Calculated properties

Compound, Space group, System, Theory, Remark, Result
CF₃CO* dissociation to CF₂CO* + F* at the (100) surface of rhodium, -, -, rev-vdW-DF2, -, "C-F bond length in the transition state (breaking bond) 1.99 Å; absolute value of the transition-state imaginary frequency, frozen slab 321 cm⁻¹; q_ads(TS), net Bader charge -0.94 e; E_ZPE(TS) − E_ZPE(IS) -0.05 eV"
ordered Hf₀.₅Zr₀.₅O₂, "Pc, #7", "S at the O position, polar orthorhombic phase, Hf and Zr in alternate (001) planes, charge -1, spin 1/2, on the O site with 1 Hf and 2 Zr at a mean 2.11 Å, about C1 symmetry, nucleus: Zr with 7 O at 2.01 to 2.34 Å, 3.83 Å from the atom with the most spin", r²SCAN on HSE06 geometries, "hardly checked against measurements for such a metal; the orbital term is left out, and may be large; the isotropic part lacks core polarization; in a test radical the isotropic part was over 25% off the all-electron value", ⁹¹Zr anisotropic hyperfine coupling constant b (A∥ = a + 2b) 0.94 MHz
bare W(110), -, "band of the antisymmetric N-C stretch of CH3 bonded to N (mixed with the rock of CH3 bonded to N; the lower in wavenumber of 2 such; one mode per cell) at the reacting site after the step SiMe3(NMe2) → SiMe3* + NMe2*, 1.1 nm² cell", rev-vdW-DF2, such values missed their lab check in r2SCAN+rVV10; the product may have lower forms, harm. freq. 987 cm⁻¹
reaction Si₃H₈* → SiH₃SiH₂* + SiH₃* on Si-terminated NiSi₂(111) precovered with 1.7 PF₃ per nm², -, surface cell area 1.15 nm², rev-vdW-DF2, not checked against measurements; an adsorbed state may be short-lived, "reaction energy E_rxn, non-interacting separate adsorbates -1.11 eV"
amorphous indium gallium oxide with an atomic In:Ga ratio of 2:1, -, "Ga atom (bonded to 5 O; 3.79 Å from the defect) at an O vacancy (charge 0; the missing O was bonded to 4 In; nearest metals In at 1.8 Å, In at 1.9 Å, In at 2.4 Å, In at 2.5 Å and Ga at 3.5 Å)", HSE06 on r²SCAN geometries, such values missed their lab check; a learned potential made the glass, quadrupole interaction constant C_Q of the ⁷¹Ga nucleus 16.1 MHz
hydroxyl-terminated alpha-Al₂O₃(0001) with 5.1 terminal and 5.1 bridging OH groups per square nanometer, -, "surface Al atom (bonded to 3 O, and to Cl of the adsorbate; 1.7 Å below the adsorbate-free surface's top heavy atom) beside reacted SiMe3Cl (split into C3H9Si (on O) and Cl (on Al)), adsorption density 0.73 nm⁻²", r²SCAN ΔSCF on r²SCAN+rVV10 geometries, "its lab check passed, but had no case like this; its calibration, in a metal, may not carry over; other products may be lower", BE(Al 2p3/2) relative to E_vac of the surface prior to adsorption (single-line experimental calibration) 80.10 eV
amorphous indium zinc oxide with an atomic In:Zn ratio of 1:3, -, "O atom (bonded to 4 Zn; 2.95 Å from the defect) at interstitial H (charge +1; as a hydroxyl; nearest metals Zn at 2.4 Å, Zn at 2.5 Å, Zn at 2.7 Å, In at 2.8 Å and Zn at 3.0 Å)", DFT-r2SCAN, such values missed their lab check; a learned potential made the glass, C_Q(¹⁷O) -2.20 MHz; EFG tensor asymmetry 0.35
Au substituted at the Ni position in non-crystalline Ni₅₅W₄₅, -, "mean across local environments, one per site", RPBE on r²SCAN geometries, not checked against measurements; a learned potential made the glass; some hops end in hardly any well; only 1 site gave a value; sites were chosen for an easy hop of the host's atom, hopping barrier to a neighbouring vacant Ni site 1.65 eV
beta-Ga2O3, C2/m, "S on O's site next to Zn on Ga's site, charge +3, at a 6-fold site of Ga and a 4-fold site of O, C1 but nearly Cs symmetry, atom: the defect's S, with 2 O, 1 Zn and 1 Ga as neighbours", DFT-r2SCAN, -, "Einstein frequency along the stiffest axis (all other atoms fixed) 571 cm⁻¹; ν̃_E (intermediate-stiffness axis, all other atoms fixed) 543 cm⁻¹; lowest vibrational wavenumber from the single-atom partial Hessian (all other atoms frozen) 396 cm⁻¹"
clean C54-TiSi₂(001), -, "surface Si atom (bonded to 2 Si and 3 Ti, and to N of the adsorbate; 0.1 Å below the adsorbate-free surface's top heavy atom) beside intact adsorbed NH, adsorption density 0.64 nm⁻²", RPBE ΔSCF on r²SCAN+rVV10 geometries, "its lab check passed, but had no case like this; the thin slab distorts; the surface is metastable, as it has a lower form", "Si 2p3/2 core-level binding energy (CLBE, Fermi-level reference, aligned to one measured peak) 99.82 eV; binding energy offset of the silicon 2p3/2 photoemission peak from the substrate's own peak 0.74 eV"
clean (1̄11) face of HfO₂ in the monoclinic phase, -, "C atom (in C4H12NSi; bonded to 3 H and N; one of 2 alike) of reacted SiMe2(NMe2)2 (split into C4H12NSi (on Hf and O) and C2H6N (on Hf)), adsorption density 0.76 nm⁻²", r²SCAN ΔSCF on r²SCAN+rVV10 geometries, not checked against measurements; other products may be lower, C 1s CLS (ref.: C bonded to 3 H and 1 N in BDMADMS gas) 0.26 eV
amorphous gallium zinc oxide with an atomic Ga:Zn ratio of 1:5, -, "Ga atom (bonded to 4 O; 2.90 Å from the defect) at an O vacancy (charge +2; the missing O was bonded to 1 Ga and 3 Zn; nearest metals Zn at 2.2 Å, Zn at 2.4 Å, Zn at 2.8 Å, Ga at 2.9 Å and Ga at 3.1 Å)", DFT-r2SCAN, "not checked against measurements; a learned potential made the glass; includes a lasting rearrangement of the glass; without the cell's charged background, about 0.2 eV higher per unit of positive charge; with the core hole its sign may differ", "ΔEB(Ga 1s, initial state) with respect to the pristine-film Ga average -0.06 eV; defect-induced initial-state shift in the Ga 1s binding energy of the same atom -0.09 eV"
cubic Y₂O₃, -, "vanadium at the Y position, 6-coordinate Y site, mean Y–O bond length 2.28 Å, spin-only moments 0 μB (charge +2) and 1 μB (charge +1)", DD-r²SCAN + one-dimensional multiphonon theory with HSE06 coupling, "the host also self-traps holes; such values missed their lab check badly, and real capture can be far faster", "direct nonradiative multiphonon hole capture cross section at T = 300 K, initial charge state +1 3.2e-22 cm²"
gaseous V(OMe)3, -, name: trimethoxovanadium, G0W0@ωB97X-D3(BJ)//ωB97X-D3(BJ), not checked against measurements, "BE of occupied level 1 (levels counted from the highest, degeneracies grouped) 7.8 eV; BE of occupied level 2 (levels counted from the highest, degeneracies grouped) 8.3 eV; BE of occupied level 3 (levels counted from the highest, degeneracies grouped) 9.8 eV; BE of occupied level 4 (levels counted from the highest, degeneracies grouped) 10.4 eV; BE of occupied level 5 (levels counted from the highest, degeneracies grouped) 10.7 eV; BE of occupied level 6 (levels counted from the highest, degeneracies grouped) 11.0 eV"
interstitial H near the interface of amorphous HfO2 on monolayer WS2, -, "0.4 Å into the monolayer WS2 from interface 2, bonded to 1 O at charge +1, bonded to 1 Hf at charge -1", HSE06+D3(BJ), one site in one model; this method missed its lab check, "effective electron correlation energy, U_eff, of the defect in charge state 0 -2.94 eV"
antipolar orthorhombic (Pbca) Hf0.5Zr0.5O2 with Ba on 3.12% of the cation sites and compensating vacancies on 1.56% of the O sites, -, "clamped to the polar phase's (001) plane at -1% biaxial strain, in its own lowest orientation, one quasi-random Zr16Hf15BaO63 cell", HSE06 on r²SCAN+rVV10 geometries, not checked against measurements, "energy of the highest filled state with respect to the polar Pca2_1 film's, with the anions as the alignment reference -0.10 eV; lowest unoccupied level relative to that of the polar Pca21 film, aligned at the anions 0.00 eV"
clean GaN (101̄0) facet, -, "reaction NH2N(CH3)2(g) → NH2* + N(CH3)2* (dissociative adsorption; NH2 goes to the N atom and N(CH3)2 to the Ga atom) at two top atoms that face each other across a trough (bare Ga and bare N), 1.32 nm² surface cell", r²SCAN+rVV10, -, "ΔE_ZPE of the intrinsic activation barrier (adsorbed state → TS) -0.17 eV; zero-point vibrational energy (ZPVE) correction to the TS energy, relative to the separated reactants -0.06 eV; ZPE contribution to the adsorption energy of the precursor state before reaction 0.11 eV; zero-point vibrational contribution to the energy of reaction, with the separated reactants as the zero of energy and the product as the final state 0.01 eV"
Al(CH₃O)I₂ on Al-terminated D0₂₃-ZrAl₃(110), -, -, detailed balance with unit sticking on rev-vdW-DF2, this method missed its lab check on binding energies, log10(k_des/s⁻¹) at 200 °C -13.4; log10(k_des/s⁻¹) at 300 °C -7.9; log10(k_des/s⁻¹) at 400 °C -4.0
low-density a-InGaZnO₄ model with ρ = 5.53 g·cm⁻³, -, "O atom (neighbours Ga at 1.82 Å (which has 4 O), Ga at 1.86 Å (4 O), Zn at 2.02 Å (4 O); 2.41 Å from the defect) at an O vacancy (charge +2; the missing O was bonded to 3 Ga and 1 Zn; nearest metals Ga at 2.1 Å, Zn at 2.3 Å, Ga at 2.4 Å, Ga at 2.4 Å and Ga at 3.1 Å)", r²SCAN with a full core hole, such values missed their lab check; a learned potential made the glass, oxygen K-edge absorption threshold shift ΔE relative to the same atom in the absence of the defect 0.11 eV; shift in the center of gravity of the O K-edge absorption relative to the same atom without the defect -0.29 eV
TiSi₂O₆ in the amorphous state, -, "reaction Si-O + H2O → Si-OH + H-O of one molecule with one Si-O bond, at one 1.64 Å bond picked for a low product, with the attacked Si bonded to 4 O, and the leaving O to 1 Si and 1 Ti at an angle of 140° to the bond, with the molecule beside it, before it reacts", r²SCAN+rVV10, a learned potential made the glass; other bonds change too, net atomic charge on the attacked Si (Bader) 3.25 e; net Bader charge on the departing O -1.39 e; atoms-in-molecules (AIM) net charge of the molecule's oxygen -1.30 e; net atomic charge of the transferred H from Bader analysis 0.68 e
NiCl₂(ad) → NiCl(ad) + Cl(ad) on Ni/Si-terminated NiSi(111) precovered with N(CH₃)₂ at 3.5 × 10¹⁴ cm⁻², -, surface cell area 1.16 nm², RPBE//rev-vdW-DF2, "this method puts whole depositions too far uphill; the layer rearranges into a higher form than its reference, and a lower one may exist; it may split as it lands", "reaction energy E_rxn, non-interacting separate adsorbates -1.18 eV"
free-standing β-Ga₂O₃ (100) slab (C2/m phase) with 6 cation layers, -, "hkl for a, b, c = 12.2, 3.0, 5.8 Å, (2×1) lateral supercell, no adsorbates, 2 Zn_Ga and 1 V_O in each 35 Å² surface cell, dopants in cation layer 1", r²SCAN+rVV10, not checked against measurements, solution energy (taking up wurtzite ZnO and giving off β-Ga2O3) 0.431 eV per Zn; vacuum-level offset of the doped film minus that of the undoped film (dopant-side face relative to the opposite face) -0.26 eV
aqueous reaction Si(CH3)2(OSiH3)(CH=CH2) + HF → SiF(CH3)2(CH=CH2) + SiH3(OH), -, "pure water as a continuum only, non-dissociated solutes at 1 mol/L", LC-ωPBE-D3(BJ)/SMD//B3LYP-D4, checked against only a few measurements; the continuum hydrates HF too weakly, Gibbs free energy of reaction at 25 °C -31.6 kJ/mol
Al(C2H5)2(Cp)(ads) → Al(C₂H₅)₂(ads) + Cp(ads) on RuAl(110) with Al/Ru termination, -, -, rev-vdW-DF2, -, "Al-C bond length in the transition state (breaking bond) 2.81 Å; absolute value of the transition-state imaginary frequency, frozen slab 131 cm⁻¹; q_ads(TS), net Bader charge 0.01 e; E_ZPE(TS) − E_ZPE(IS) -0.01 eV"
4H-SiC(0001) slab whose top-layer Si atoms are each capped with a single H, -, "etch step (*C)Si(OH)3 + H2O(g) → *CH + Si(OH)4(g) (H2O breaking the last Si-C back bond; once the site has reacted with 2 H2O), 0.98 nm² surface cell", r²SCAN+rVV10, on the hexagonally stacked one of this polytype's two terraces, "computed band gap of the thin slab before the reaction step, including surface states 2.81 eV; computed Eg of the thin slab at the TS, surface states included 2.69 eV"
reaction AlH3(N(CH3)3)* → AlH3* + N(CH3)3* on Al/Co-terminated CoAl(110) precovered with 17.6 Co per nm², -, surface cell area 0.91 nm², harmonic transition-state theory on RPBE//rev-vdW-DF2, "may include the slab's own magnetism; an adsorbed state may be short-lived; it may split as it lands; the barrier may be far too high, as the path may not begin at the reactant's lowest pose; the path may rise further; only an estimate, as no saddle converged; may be too fast, as any rise to the separated fragments isn't counted; further bonds break past the saddle", log10 of the forward rate constant in s⁻¹ at 200 °C -24.4; log10 of the forward rate constant in s⁻¹ at 300 °C -18.0; log10 of the forward rate constant in s⁻¹ at 400 °C -13.5
In₂O₃ in the amorphous state, -, "O atom (neighbours In at 2.11 Å (which has 6 O), In at 2.14 Å (5 O), In at 2.15 Å (6 O), In at 2.25 Å (6 O)), pristine, quenched model 6, 1 eV broadening, energies calibrated against the measured ZnO peak", r²SCAN with half a core hole, such values missed their lab check; a learned potential made the glass, O K-edge absorption threshold (taken at a cross-section of 0.25 Mb) 531.93 eV; centre of gravity of the oxygen K-edge X-ray absorption spectrum over 528–548 eV 538.40 eV; location of the 1st of 2 maxima in the O K-edge absorption cross-section 534.3 eV; O K-edge absorption peak energy (2nd of 2 peaks) 538.8 eV
amorphous In-Ga-Zn oxide (In:Ga:Zn = 4:1:1), -, "O atom (bonded to 2 Ga and 1 Zn; 4.00 Å from the defect) at an O vacancy (charge 0; the missing O was bonded to 2 In, 1 Ga and 1 Zn; nearest metals Zn at 1.7 Å, Ga at 1.7 Å, In at 2.4 Å, In at 2.4 Å and Ga at 3.3 Å)", LAK on r²SCAN geometries, such values missed their lab check; a learned potential made the glass, C_Q(¹⁷O) 4.72 MHz
"NH2 adsorbed on fluorinated anatase TiO2(001), with 4.7 terminal F per nm²", -, "coverage 0.78 per nm², intact", r²SCAN+rVV10, not checked against measurements; the real surface's reconstruction is left out, "adsorption energy, defined as E(adsorbate/surface) − E(surface) − E(free adsorbate) -1.10 eV"
"single Se atom on free-standing monolayer 1H-WS₂ with two S vacancies, one per face, as close together as possible", -, -, transition-state theory on rev-vdW-DF2 on r²SCAN+rVV10 geometries, "not checked against measurements; bonds of the sheet break open; assumes that the spin changes freely; rough, by a factor of ten or more; no tunnelling", log₁₀(k/s⁻¹) for through-sheet barrier crossing from the landing site at 25 °C -64.0; log₁₀(k/s⁻¹) for through-sheet barrier crossing from the landing site at 400 °C -21.4
c-BN, -, "Si at the B position adjacent to C at the B position, net charge +1, electron spin 1/2, roughly Cs local symmetry", DFT-HSE06, this charge is never the stable one, N↑ − N↓ summed over all B atoms 0.16 electrons; N↑ − N↓ summed over all C atoms 0.61 electrons; N↑ − N↓ summed over all N atoms 0.22 electrons; N↑ − N↓ summed over all Si atoms 0.01 electrons
"AlN (wurtzite), Ca content 16.7% and Zr content 16.7% of cation sites", -, "(0001) thin film, in-plane biaxial strain +3%, one Al₃₂Ca₈Zr₈N₄₈ quasirandom supercell, homogeneous ferroelectric switching along the path through the planar h-BN-like configuration", r²SCAN+rVV10, -, cell volume per cation at the saddle point 22.72 Å3; c/a ratio at the transition state 1.329; computed Eg (at the transition state) 0.9 eV